DFT results

Formula	Space group	Functional	Remark	Net moment [μB per atom]
orthorhombic KBCl4	#62	r²SCAN	-	0.00
hexagonal CaCu5	#191	r²SCAN	-	0.00
rhombohedral CsBiS2	#166	r2SCAN+rVV10	-	0.00
tetragonal NaInH4	#88	r²SCAN	-	0.00
monoclinic IrICl2	#12	r2SCAN+rVV10	-	0.00
LiCu2TaS4	P-42m	r²SCAN	-	0.00
CuPt-ordered In2SbAs	-	r2SCAN+rVV10	-	0.00
cubic ScPtAs	#216	r2SCAN+D4	-	0.00
HfTaC2	P4/mmm	r²SCAN	-	0.00
cubic Rb2LiInI6	#225	r2SCAN+rVV10	-	0.00
spinel ZnSc2Se4	-	r²SCAN	-	0.00
hexagonal Y2PtP	#194	r²SCAN	-	0.00
orthorhombic NH4InBr2	#25	r2SCAN+rVV10	-	0.00
rhombohedral TaNbC2	#160	r²SCAN	-	0.00
hexagonal KHgSn	#194	r2SCAN+rVV10	-	0.19
BaHgPF	P4/nmm	r²SCAN	-	0.00
tetragonal SrCdBi2	#139	GGA-PBE	-	0.00
trigonal ScAl2Se3Br2	#164	r2SCAN+D4	-	0.00
trigonal YCuTe2	#156	r²SCAN	-	0.00
monoclinic Y4Ru2Te3	#12	r²SCAN	-	0.00
rhombohedral Lu(H2PO2)3	#148	r²SCAN	-	0.00
hexagonal Ac3PdPt2Sn3	#189	r²SCAN	-	0.00
LiTmO2	I41/amd	r²SCAN	4f moments left out	0.00
hexagonal TiH2	#186	r²SCAN	-	0.00